DFT results

| Crystal | Space group | System | Theory | Computed widest gap in the density of states around E_F [eV] | Computed energy gap between occupied and unoccupied states [eV] |
|---|---|---|---|---|---|
| Mg2Cd3HgS6 | Cm | - | LDA | 0.988 | 0.988 |
| MgAl2O4 spinel | Fd-3m | In substituting for Al, 1 in 16 | HSE06 | 6.490 | 6.490 |